Computed values

rSCAN run on B20 MnSi (P213) finished: density of electronic states g(E) within roughly 0.2 eV on either side of the Fermi level = 0.281 states/eV per atom, spin polarization P close to the Fermi level = -51.44 %, largest on-site spin moment = 2.265 Bohr magnetons [lab value: ordered moment = 0.4 μB (cubic B20, for Mn, helimagnetic ordered state)]